Relaxed structures from a DFT study of N on O's site near the interface of amorphous Al2O3 on amorphous InGa3Zn2O8

They can include metastable forms and reference structures, such as a clean host or a free molecule. Learned potentials proposed many of the starting structures, and made any amorphous part.

A periodic cell (Al52Ga30In10NO157Zn20, charge +5), relaxed in HSE06:
270
Lattice="11 0 0 0 11 0 0 0 25.3497" pbc="T T T"
Ga 8.334 3.93 0.239
O 7.952 9.431 0.167
O 5.531 7.112 0.252
O 0.321 9.917 0.264
In 2.551 3.886 0.377
Zn 7.584 0.364 0.652
Zn 3.659 0.698 0.669
Ga 5.548 5.248 0.862
Ga 9.631 9.116 0.919
Ga 3.387 7.275 0.98
O 3.696 5.434 1.147
O 8.927 5.509 1.06
O 5.923 3.263 1.154
In 10.968 6.196 1.224
O 1.514 7.72 1.189
O 3.042 2.32 1.645
O 9.007 2.88 1.619
O 0.403 1.026 1.728
Zn 10.944 2.903 1.665
O 3.305 10.157 1.743
Zn 1.475 9.684 1.885
O 6.318 0.385 2.147
O 9.012 10.563 2.144
O 0.747 4.508 2.316
O 9.859 7.802 2.303
Ga 6.062 2.122 2.561
O 6.014 5.58 2.675
Zn 8.268 6.452 2.673
O 3.982 7.806 2.67
O 7.181 8.073 2.804
Ga 10.343 0.399 3.093
Zn 8.636 3.726 3.258
Ga 5.634 7.317 3.309
Ga 2.827 2.019 3.416
Ga 3.877 9.956 3.444
In 7.305 10.024 3.413
O 0.368 9.826 3.567
O 4.657 2.564 3.784
Zn 4.753 4.609 3.76
O 7.266 2.457 3.932
O 0.898 6.734 3.888
Ga 1.255 4.84 4.05
Ga 10.661 8.085 3.954
Zn 2.757 7.153 4.127
O 2.858 0.383 4.164
O 8.649 5.312 4.247
O 10.011 1.773 4.293
O 5.444 9.78 4.373
O 1.763 2.974 4.528
O 3.115 5.258 4.603
O 2.966 8.897 4.903
O 8.502 10.652 5.04
O 5.278 7.218 5.116
Zn 1.582 10.281 5.074
Ga 8.3 1.512 5.164
Ga 5.462 2.498 5.486
O 5.858 4.295 5.52
O 9.982 8.023 5.635
Zn 10.673 2.903 5.814
O 0.504 4.674 5.79
Ga 4.589 8.792 5.872
In 7.736 5.045 6.113
O 6.64 1.266 6.188
Zn 4.704 5.843 6.297
In 2.4 3.812 6.448
O 8.749 2.856 6.453
Zn 10.69 6.3 6.532
O 4.011 2.391 6.659
In 9.047 9.544 6.745
O 0.56 10.248 6.685
O 4.447 10.381 6.923
Ga 6.21 10.801 7.223
O 7.033 9.182 7.27
O 0.882 2.413 7.45
O 9.12 5.699 7.433
O 1.23 7.002 7.5
Zn 1.554 0.597 7.568
O 6.232 5.941 7.586
O 4.128 7.937 7.602
O 3.583 5.011 7.659
Ga 0.763 8.698 7.772
In 7.925 2.215 8.317
O 8.743 0.27 8.364
Ga 4.347 1.843 8.363
O 10.03 8.778 8.481
Ga 3.725 9.614 8.515
Zn 2.8 6.608 8.615
O 6.018 1.04 8.677
In 6.086 7.725 8.676
O 3.041 0.668 8.82
Ga 5.323 4.759 8.818
O 1.954 9.406 8.935
O 7.014 3.917 9.034
Ga 0.267 2.648 9.195
Zn 8.631 5.094 9.15
O 9.534 3.134 9.587
O 4.404 3.225 9.566
O 5.198 9.403 9.619
O 4.672 6.214 9.843
O 1.46 3.903 9.865
O 7.671 7.194 9.921
Ga 9.38 7.822 9.884
O 0.088 0.904 10.005
Ga 9.446 10.938 10.036
Zn 5.848 0.01 10.311
Zn 1.79 10.969 10.271
O 9.87 6.144 10.515
O 1.979 6.853 10.633
Ga 3.016 3.333 10.73
O 9.604 9.354 11.053
O 8.115 0.834 11.17
In 0.642 5.374 11.213
O 2.772 9.806 11.399
O 2.479 1.756 11.505
Ga 4.312 6.278 11.638
In 9.244 2.639 11.662
Zn 7.838 6.134 11.669
Ga 2.05 8.243 11.841
O 5.383 0.656 12.005
O 3.524 4.588 12.021
O 0.084 3.534 12.232
O 8.079 4.279 12.274
O 5.999 6.735 12.259
Zn 3.593 0.183 12.457
Ga 7.021 0.685 12.755
Ga 1.106 1.683 12.764
O 3.403 7.405 12.874
Ga 9.708 8.951 12.878
O 10.328 1.202 12.983
O 0.504 8.333 13.027
O 8.413 7.613 13.074
O 0.702 5.702 13.392
Ga 6.62 8.027 13.372
O 1.951 0.208 13.539
O 6.906 9.954 13.636
O 7.889 2.013 13.791
Zn 3.349 4.039 13.809
O 4.905 2.345 14.014
Al 8.025 3.894 13.964
Al 0.289 4.121 13.985
O 1.661 2.89 14.128
Al 0.574 7.142 14.347
O 9.527 9.968 14.452
Al 3.672 7.529 14.614
Ga 9.547 0.986 14.654
O 9.65 3.951 14.662
O 7.285 5.246 14.902
O 5.56 7.492 14.889
O 3.42 9.34 15.005
O 3.94 5.596 15.133
Al 2.043 10.514 15.089
N 4.748 2.188 15.191
Al 7.441 10.002 15.334
O 2.017 7.108 15.356
O 10.18 7.309 15.43
O 3.857 3.034 15.646
Al 5.72 5.801 15.677
O 10.649 1.966 15.917
Al 1.426 2.415 15.935
O 1.031 4.365 15.859
Al 8.539 6.592 15.887
O 0.711 9.688 15.922
O 8.291 0.381 15.98
O 8.108 8.465 16.035
Al 9.993 9.032 16.04
O 2.371 0.91 16.139
Al 2.335 5.581 16.143
O 5.951 9.834 16.284
Al 9.799 3.564 16.46
Al 4.253 9.545 16.532
O 8.101 2.909 16.927
O 5.679 4.415 16.94
O 9.069 5.202 16.91
O 6.94 6.517 17.009
Al 6.335 8.236 17.069
O 4.495 7.976 17.328
Al 4.196 3.631 17.367
Al 7.402 4.495 17.386
Al 8.032 1.231 17.505
O 2.935 4.829 17.614
Al 1.159 9.655 17.654
O 3.082 10.124 17.688
O 1.65 2.551 17.798
O 10.289 9.185 17.957
Al 2.745 0.956 18.112
O 4.284 2.104 18.163
O 10.442 3.492 18.192
O 1.632 8.079 18.238
O 6.648 0.588 18.307
Al 1.343 4.273 18.436
O 0.382 5.743 18.382
O 0.993 0.216 18.475
O 9.472 0.88 18.47
Al 0.001 1.809 18.604
O 7.044 8.551 18.628
Al 9.679 5.125 18.899
Al 3.337 8.375 18.893
O 9.277 6.93 19.016
Al 0.076 7.409 18.955
O 7.716 4.905 19.07
Al 7.527 6.882 19.107
Al 5.56 1.571 19.267
Al 9.626 10.309 19.327
O 4.742 9.283 19.694
Al 6.486 9.904 19.732
O 3.063 0.703 19.929
O 3.641 6.954 19.984
O 2.004 4.267 20.114
O 6.337 2.886 20.171
O 6.189 6.439 20.164
O 0.59 1.883 20.257
O 8.174 10.288 20.276
Al 1.329 0.103 20.381
O 2.272 9.422 20.386
O 5.745 0.452 20.623
Al 6.368 4.677 20.567
O 10.008 4.771 20.608
O 0.434 7.361 20.671
O 10.723 10.274 20.666
Al 3.118 5.513 20.813
Al 3.87 10.334 20.891
Al 5.149 7.648 21.061
Al 1.425 3.004 21.264
O 4.544 4.538 21.291
O 6.503 8.836 21.363
Al 6.831 1.73 21.609
Al 0.265 5.781 21.586
Al 1.921 8.062 21.607
Al 7.859 9.747 21.948
O 8.496 2.415 21.953
O 7.415 4.916 22.019
O 2.039 6.208 22.026
O 3.759 8.504 22.036
Al 9.096 4.26 22.089
O 1.311 0.26 22.176
O 2.786 2.501 22.297
O 0.489 3.968 22.383
Al 10.855 10.193 22.517
O 4.087 0.034 22.56
Al 4.28 3.383 22.626
O 9.312 9.117 22.701
O 7.193 0.213 22.775
O 5.779 2.484 22.829
O 9.948 5.996 22.788
O 5.295 6.71 22.779
O 0.95 8.779 23.02
Al 2.636 0.872 23.062
Al 6.729 5.866 23.353
Al 9.432 7.502 23.511
Al 8.903 1.796 23.57
Al 4.383 8.011 23.612
Al 5.551 10.923 23.555
O 10.216 0.607 23.822
O 9.401 3.649 23.944
O 7.731 7.203 23.936
Al 0.157 4.012 24.085
O 5.593 9.243 24.11
O 4.184 3.591 24.377
O 2.984 7.988 24.645
O 2.213 0.586 24.695
Al 5.836 2.671 24.724
O 6.701 4.656 24.705
O 7.672 1.997 24.848
Al 1.149 8.393 24.781
O 5.261 0.953 24.939
O 1.017 5.213 24.991
O 10.385 7.719 24.979
Al 6.762 8.258 25.021
O 0.662 2.648 25.082
Al 0.527 0.779 25.231

A periodic cell (Al52Ga30In10NO157Zn20, charge +5), relaxed in HSE06:
270
Lattice="11 0 0 0 11 0 0 0 25.3497" pbc="T T T"
Ga 8.285 3.954 0.232
O 7.882 9.414 0.171
O 5.482 7.132 0.303
O 0.289 9.922 0.274
In 2.524 3.862 0.379
Zn 7.503 0.335 0.621
Zn 3.637 0.665 0.658
Ga 5.518 5.238 0.866
Ga 3.406 7.288 0.942
Ga 9.582 9.116 0.918
O 8.905 5.524 1.041
O 5.905 3.239 1.143
O 3.667 5.428 1.1
In 10.96 6.198 1.226
O 1.508 7.716 1.169
O 3.033 2.295 1.645
O 8.96 2.894 1.602
O 0.381 1.036 1.721
Zn 10.898 2.905 1.658
O 3.283 10.136 1.746
Zn 1.455 9.65 1.887
O 6.282 0.379 2.147
O 8.984 10.556 2.137
O 0.721 4.499 2.318
O 9.842 7.802 2.3
Ga 6.032 2.116 2.565
O 5.984 5.565 2.678
Zn 8.255 6.451 2.666
O 3.957 7.79 2.67
O 7.17 8.061 2.851
Ga 10.324 0.39 3.077
Zn 8.603 3.715 3.259
Ga 5.61 7.308 3.312
Ga 2.811 2.016 3.421
Ga 3.858 9.948 3.449
In 7.283 10.024 3.417
O 0.352 9.825 3.564
O 4.641 2.568 3.798
Zn 4.741 4.611 3.791
O 7.233 2.442 3.947
O 0.886 6.736 3.876
Ga 1.239 4.838 4.049
Ga 10.645 8.084 3.951
Zn 2.747 7.151 4.137
O 2.842 0.377 4.163
O 8.635 5.307 4.236
O 9.996 1.778 4.266
O 5.425 9.785 4.378
O 1.744 2.97 4.535
O 3.094 5.25 4.613
O 2.955 8.895 4.921
O 8.494 10.654 5.036
O 5.246 7.22 5.125
Zn 1.566 10.277 5.075
Ga 8.304 1.512 5.165
Ga 5.484 2.505 5.489
O 5.866 4.309 5.536
O 9.975 8.028 5.634
Zn 10.699 2.895 5.793
O 0.504 4.686 5.796
Ga 4.583 8.804 5.888
In 7.745 5.06 6.116
O 6.659 1.282 6.236
Zn 4.729 5.858 6.338
O 8.768 2.871 6.431
In 2.412 3.838 6.451
Zn 10.701 6.317 6.533
O 4.026 2.416 6.661
In 9.039 9.546 6.744
O 0.561 10.258 6.694
O 4.452 10.395 6.935
O 7.028 9.184 7.276
Ga 6.213 10.807 7.27
O 0.903 2.426 7.44
O 9.118 5.742 7.431
O 1.228 7.022 7.515
Zn 1.563 0.606 7.572
O 6.246 5.967 7.624
O 4.138 7.958 7.649
O 3.594 5.032 7.685
Ga 0.768 8.719 7.794
In 7.928 2.208 8.28
O 8.747 0.268 8.352
Ga 4.358 1.871 8.365
O 10.029 8.811 8.494
Ga 3.736 9.648 8.541
Zn 2.808 6.629 8.63
O 6.019 1.058 8.71
In 6.09 7.755 8.721
O 3.049 0.7 8.826
Ga 5.352 4.772 8.854
O 1.962 9.435 8.949
O 7.042 3.917 9.019
Zn 8.698 5.035 9.122
Ga 0.305 2.653 9.195
O 9.554 3.124 9.528
O 4.429 3.231 9.59
O 5.217 9.474 9.64
O 1.525 3.895 9.854
O 4.728 6.204 9.916
Ga 9.368 7.863 9.899
O 0.112 0.908 9.985
O 7.644 7.333 10.019
Ga 9.48 10.926 10.012
Zn 1.825 10.998 10.291
Zn 5.839 0.084 10.382
O 9.842 6.153 10.465
O 1.989 6.875 10.598
Ga 3.047 3.311 10.769
In 0.642 5.409 11.124
O 9.687 9.377 11.071
O 8.127 0.807 11.161
O 2.818 9.832 11.406
O 2.508 1.73 11.553
In 9.227 2.623 11.608
Zn 7.895 6.116 11.655
Ga 4.426 6.229 11.721
Ga 2.133 8.244 11.826
O 5.417 0.723 12.122
O 10.992 3.615 12.066
O 3.666 4.5 12.09
O 8.04 4.243 12.235
O 6.097 6.689 12.351
Zn 3.657 0.122 12.548
Ga 7.099 0.667 12.79
Ga 1.17 1.551 12.829
O 3.505 7.441 12.85
Ga 9.824 8.976 12.9
O 10.376 1.216 12.974
O 0.6 8.324 13.019
O 8.538 7.626 13.083
O 0.786 5.686 13.335
Ga 6.755 8.036 13.373
O 2.034 0.143 13.641
O 7.008 9.958 13.673
O 7.955 2.005 13.783
Zn 3.419 3.926 13.842
Al 0.231 4.106 13.77
Al 8.063 3.876 13.936
O 1.557 2.925 14.038
Al 0.671 7.111 14.318
O 9.666 9.989 14.49
O 9.69 3.963 14.57
Al 3.762 7.536 14.618
Ga 9.654 1.017 14.687
O 7.418 5.301 14.829
O 5.767 7.588 14.937
O 4.129 5.724 14.953
O 3.519 9.321 15.063
O 2.107 7.003 15.314
Al 2.171 10.55 15.253
O 10.294 7.341 15.402
Al 7.522 9.976 15.377
Al 5.831 5.812 15.526
O 5.829 1.607 15.727
O 3.185 3.614 15.746
Al 8.654 6.612 15.818
Al 1.559 2.593 15.899
Al 2.404 5.354 15.898
O 8.353 0.373 15.997
O 10.722 1.992 15.954
O 0.823 4.419 15.955
O 2.439 1.067 16.125
O 8.22 8.459 16.061
Al 10.151 9.041 16.058
O 0.826 9.711 16.066
Al 10.015 3.73 16.382
O 6.023 9.778 16.375
Al 4.3 9.484 16.643
N 5.464 1.09 16.707
O 8.245 3.033 16.748
O 5.72 4.415 16.739
O 9.163 5.283 16.879
O 7.009 6.455 16.969
Al 6.416 8.132 16.952
Al 4.147 3.87 17.207
O 4.483 7.778 17.191
Al 7.454 4.546 17.263
Al 8.136 1.429 17.371
O 2.959 5.299 17.643
O 3.079 10.24 17.565
O 6.36 1.183 17.791
O 1.621 2.657 17.814
Al 1.358 9.636 17.814
Al 2.769 1.078 17.998
O 10.388 9.146 18.071
O 4.146 2.453 18.153
O 10.411 3.532 18.221
O 1.668 7.949 18.215
Al 3.224 7.118 18.304
O 1.036 0.271 18.526
O 9.409 0.905 18.48
Al 0.005 1.853 18.524
Al 1.272 4.334 18.463
O 0.32 5.776 18.514
O 6.943 8.448 18.58
Al 9.623 5.119 18.923
O 7.69 4.849 18.997
O 9.199 6.919 19.043
Al 10.963 7.455 18.955
Al 7.465 6.799 19.059
Al 9.589 10.299 19.313
Al 5.115 1.632 19.421
O 3.503 0.748 19.73
O 4.74 9.148 19.743
Al 6.431 9.669 19.834
O 3.627 6.729 19.937
O 1.984 4.266 20.126
O 6.116 6.379 20.115
O 0.585 1.932 20.218
O 6.143 2.895 20.208
O 8.148 10.04 20.188
O 6.076 0.444 20.332
Al 1.095 0.182 20.441
O 2.028 9.643 20.446
Al 6.255 4.651 20.59
O 9.935 4.781 20.643
O 0.304 7.461 20.683
Al 3.709 10.167 20.745
O 10.533 10.419 20.759
Al 5.043 7.637 20.937
Al 3.043 5.455 20.955
Al 1.387 3.019 21.283
O 4.484 4.529 21.409
O 6.481 8.725 21.427
Al 6.838 1.694 21.505
Al 0.163 5.832 21.58
Al 1.762 8.158 21.576
O 8.46 2.422 21.93
O 3.605 8.466 21.916
Al 7.852 9.681 21.923
O 7.325 4.91 22.022
O 1.914 6.281 22.009
Al 9.011 4.277 22.104
O 1.189 0.402 22.211
O 2.78 2.46 22.248
O 0.486 3.999 22.394
O 4.068 10.997 22.388
Al 4.274 3.296 22.643
Al 10.762 10.258 22.595
O 7.177 0.168 22.696
O 5.749 2.354 22.802
O 9.867 6.001 22.807
O 5.184 6.718 22.751
O 9.273 9.108 22.751
Al 2.63 0.83 23.019
O 0.902 8.872 23.038
Al 6.625 5.885 23.335
Al 5.517 10.926 23.449
Al 9.351 7.495 23.549
Al 4.278 8.051 23.501
Al 8.847 1.8 23.558
O 10.146 0.607 23.858
O 9.358 3.64 23.936
O 7.642 7.205 23.931
O 5.505 9.244 24.044
Al 0.122 4.005 24.086
O 4.16 3.499 24.382
O 2.941 8.009 24.608
O 2.207 0.553 24.663
Al 5.805 2.605 24.725
O 6.646 4.672 24.697
O 7.619 1.978 24.831
Al 1.113 8.411 24.78
O 5.227 0.883 24.898
O 0.984 5.199 24.998
O 10.347 7.724 24.984
Al 6.666 8.275 24.992
O 0.646 2.637 25.07
Al 0.519 0.777 25.233

A periodic cell (Al52Ga30In10NO157Zn20, charge +4, net moment 1 μB), relaxed in HSE06:
270
Lattice="11 0 0 0 11 0 0 0 25.3497" pbc="T T T"
Ga 8.317 3.942 0.241
O 7.926 9.422 0.182
O 5.527 7.115 0.284
O 0.313 9.923 0.28
In 2.547 3.878 0.358
Zn 7.536 0.35 0.634
Zn 3.646 0.693 0.668
Ga 5.537 5.247 0.867
Ga 9.617 9.122 0.921
Ga 3.377 7.273 0.993
O 5.905 3.259 1.149
O 3.682 5.429 1.146
O 8.912 5.519 1.071
In 10.954 6.202 1.222
O 1.501 7.722 1.199
O 3.032 2.321 1.65
O 8.988 2.891 1.619
O 0.389 1.038 1.729
Zn 10.93 2.913 1.661
O 3.295 10.16 1.76
Zn 1.465 9.68 1.894
O 9.001 10.563 2.149
O 6.303 0.391 2.155
O 0.707 4.521 2.34
O 9.852 7.809 2.312
Ga 6.051 2.132 2.565
O 5.995 5.578 2.688
Zn 8.263 6.457 2.687
O 3.965 7.801 2.688
O 7.176 8.068 2.849
Ga 10.332 0.404 3.092
Zn 8.63 3.733 3.264
Ga 5.62 7.317 3.326
Ga 2.817 2.029 3.423
In 7.295 10.029 3.417
Ga 3.865 9.962 3.462
O 0.363 9.836 3.579
O 4.649 2.574 3.795
Zn 4.739 4.619 3.784
O 7.253 2.466 3.939
O 0.892 6.746 3.918
Ga 10.654 8.095 3.963
Ga 1.24 4.847 4.065
O 2.85 0.393 4.175
Zn 2.752 7.161 4.161
O 10.003 1.781 4.293
O 8.638 5.314 4.261
O 5.435 9.777 4.38
O 1.754 2.981 4.54
O 3.099 5.26 4.625
O 2.959 8.909 4.93
O 8.497 10.659 5.039
O 5.25 7.218 5.136
Zn 1.574 10.299 5.092
Ga 8.293 1.518 5.166
Ga 5.46 2.507 5.496
O 5.851 4.307 5.542
O 9.968 8.028 5.641
Zn 10.677 2.898 5.824
O 0.494 4.678 5.808
Ga 4.587 8.801 5.897
In 7.728 5.051 6.131
O 6.635 1.268 6.194
Zn 4.7 5.854 6.341
O 8.747 2.861 6.453
In 2.394 3.827 6.471
Zn 10.684 6.31 6.541
O 4.011 2.414 6.672
In 9.04 9.555 6.75
O 0.54 10.253 6.695
O 4.45 10.393 6.931
Ga 6.21 10.808 7.248
O 7.024 9.183 7.267
O 9.113 5.709 7.444
O 0.883 2.422 7.466
O 1.226 7.009 7.511
Zn 1.515 0.589 7.628
O 6.224 5.958 7.625
O 4.13 7.953 7.65
O 3.571 5.03 7.695
Ga 0.758 8.703 7.784
O 8.749 0.259 8.342
In 7.931 2.208 8.315
Ga 4.345 1.86 8.373
O 10.023 8.793 8.495
Ga 3.733 9.648 8.54
O 6.022 1.066 8.685
Zn 2.781 6.617 8.671
In 6.079 7.749 8.717
O 3.052 0.673 8.83
Ga 5.329 4.77 8.861
O 1.954 9.428 8.928
O 7.022 3.917 9.03
Ga 0.28 2.648 9.225
Zn 8.659 5.056 9.156
O 9.53 3.102 9.583
O 4.408 3.228 9.59
O 5.226 9.473 9.626
O 1.486 3.896 9.883
O 4.689 6.201 9.919
Ga 9.374 7.835 9.904
O 0.117 0.871 9.954
O 7.65 7.275 9.976
Ga 9.478 10.903 10.007
Zn 1.821 10.956 10.306
Zn 5.893 0.072 10.352
O 9.842 6.13 10.48
O 1.943 6.849 10.631
Ga 3.027 3.317 10.771
O 8.09 0.77 11.108
O 9.68 9.349 11.066
In 0.609 5.37 11.21
O 2.817 9.763 11.395
O 2.484 1.716 11.502
In 9.191 2.613 11.676
Zn 7.867 6.131 11.676
Ga 4.384 6.219 11.732
Ga 2.091 8.204 11.88
O 5.406 0.699 12.084
O 3.613 4.504 12.098
O 0.003 3.54 12.159
O 8.015 4.265 12.254
O 6.054 6.697 12.338
Zn 3.616 0.121 12.492
Ga 7.104 0.605 12.748
Ga 1.096 1.616 12.753
O 10.323 1.144 12.928
O 3.449 7.378 12.898
Ga 9.789 8.94 12.902
O 8.484 7.608 13.052
O 0.568 8.296 13.073
O 0.673 5.674 13.36
Ga 6.703 7.998 13.426
O 1.954 0.155 13.532
O 6.97 9.928 13.636
O 7.941 1.992 13.707
Zn 3.379 3.937 13.872
Al 0.237 4.088 13.927
O 1.569 2.871 14.033
Al 8.006 3.89 13.954
O 5.329 2.617 14.356
Al 0.61 7.072 14.391
N 5.172 1.503 14.537
O 9.6 9.966 14.458
O 9.621 3.911 14.607
Ga 9.634 0.989 14.67
Al 3.692 7.478 14.672
O 7.344 5.293 14.885
O 5.676 7.563 14.968
O 3.41 9.3 15.012
O 4.085 5.687 15.077
Al 2.056 10.509 15.107
O 2.053 6.937 15.366
O 10.196 7.308 15.434
Al 7.445 10.02 15.353
O 3.192 3.479 15.739
Al 5.776 5.797 15.667
O 8.321 0.396 15.946
O 10.731 1.953 15.898
Al 1.586 2.497 15.894
O 0.807 4.369 15.862
Al 8.564 6.587 15.893
O 0.742 9.666 15.943
Al 2.422 5.313 16.043
O 8.117 8.47 16.02
Al 10.022 9.027 16.041
O 2.426 0.909 16.125
O 5.946 9.877 16.28
Al 9.961 3.636 16.411
Al 4.252 9.566 16.528
O 5.689 4.351 16.843
O 8.171 2.92 16.852
O 9.089 5.209 16.905
O 6.95 6.5 17.036
Al 6.322 8.225 16.987
Al 4.115 3.658 17.239
Al 7.422 4.449 17.345
O 4.49 7.987 17.303
Al 8.082 1.272 17.463
O 2.923 4.936 17.712
Al 1.176 9.661 17.675
O 3.086 10.126 17.693
O 1.648 2.572 17.813
O 10.288 9.185 17.96
Al 2.745 0.991 18.071
O 4.296 2.12 18.052
O 10.442 3.51 18.203
O 6.681 0.659 18.251
O 1.625 8.098 18.288
O 0.35 5.76 18.448
O 0.998 0.226 18.467
O 9.492 0.892 18.45
Al 1.354 4.318 18.455
Al 0.024 1.835 18.564
O 7.001 8.554 18.574
Al 3.358 8.332 18.843
Al 9.663 5.127 18.891
O 7.689 4.874 19.042
Al 7.484 6.871 19.032
O 9.236 6.936 19.01
Al 0.046 7.428 18.968
Al 5.559 1.603 19.192
Al 9.621 10.331 19.309
O 4.719 9.268 19.684
Al 6.468 9.877 19.703
O 3.057 0.764 19.896
O 3.634 6.954 19.983
O 1.973 4.27 20.148
O 0.565 1.888 20.247
O 6.313 2.883 20.172
O 6.182 6.442 20.15
O 8.154 10.282 20.242
Al 1.312 0.133 20.371
O 2.263 9.49 20.435
Al 6.368 4.681 20.538
O 5.707 0.447 20.55
O 9.976 4.792 20.613
O 0.398 7.403 20.692
O 10.702 10.292 20.664
Al 3.1 5.513 20.803
Al 3.874 10.406 20.817
Al 5.126 7.646 21.051
Al 1.395 2.995 21.267
O 4.533 4.548 21.291
O 6.485 8.834 21.347
Al 6.805 1.727 21.581
Al 0.244 5.798 21.567
Al 1.915 8.088 21.602
Al 7.847 9.745 21.914
O 8.477 2.408 21.957
O 7.408 4.905 22.009
O 2.013 6.213 22.013
O 3.737 8.458 22.044
Al 9.092 4.249 22.08
O 1.267 0.309 22.18
O 2.767 2.509 22.307
O 0.439 3.948 22.383
O 4.067 0.029 22.529
Al 10.842 10.203 22.502
Al 4.269 3.386 22.611
O 7.155 0.203 22.737
O 9.294 9.126 22.697
O 5.759 2.471 22.82
O 9.951 5.997 22.807
O 5.299 6.7 22.796
O 0.942 8.806 23.032
Al 2.619 0.871 23.052
Al 6.734 5.856 23.34
Al 9.426 7.51 23.504
Al 5.525 10.908 23.529
Al 8.887 1.803 23.574
Al 4.364 7.993 23.607
O 10.191 0.612 23.844
O 7.728 7.198 23.937
O 9.379 3.649 23.96
Al 0.136 4.022 24.084
O 5.572 9.233 24.105
O 4.18 3.588 24.371
O 2.203 0.586 24.693
Al 5.822 2.658 24.713
O 6.694 4.658 24.709
O 2.975 7.987 24.661
O 7.647 1.985 24.845
Al 1.14 8.404 24.784
O 5.246 0.934 24.928
O 1.005 5.212 25
O 10.371 7.731 24.983
Al 6.745 8.249 25.008
O 0.655 2.657 25.085
Al 0.513 0.784 25.229
